DFT results

r²SCAN on r²SCAN+rVV10 geometries run on unsupported (100) nanosheet comprising 6 cationic layers of orthorhombic Pca21-HfO2, polar axis c, 1×2 cell, bare, doped with 1 Ti for Hf per 51 Å² cell, dopants in the outermost cation layer (remark: not checked against measurements) finished: solution energy (taking up rutile TiO2 and giving off monoclinic HfO2) = -0.671 eV per Ti, change on doping in the vacuum-level step (face near the dopants minus far face) = 0.83 eV
r²SCAN on r²SCAN+rVV10 geometries run on slab model of the monoclinic Hf0.5Zr0.5O2 (-111) surface (P21/c, free-standing, 6 cation layers), Hf and Zr in alternate planes, bare, doped with 1 Ti for Hf per 44 Å² cell, dopants in the second cation layer (remark: not checked against measurements) finished: solution energy (taking up rutile TiO2 and giving off monoclinic HfO2) = 0.359 eV per Ti, change on doping in the vacuum-level step (face near the dopants minus far face) = 0.06 eV
r²SCAN on r²SCAN+rVV10 geometries run on free-standing (101) slab of tetragonal (P42/nmc) ZrO2 with 6 cation layers, indexed on a 3.6 × 3.6 × 5.2 Å cell, bare, doped with 1 Ti for Zr per 45 Å² cell, dopants in the second cation layer (remark: not checked against measurements) finished: solution energy (taking up rutile TiO2 and giving off monoclinic ZrO2) = 0.158 eV per Ti, change on doping in the vacuum-level step (face near the dopants minus far face) = 0.01 eV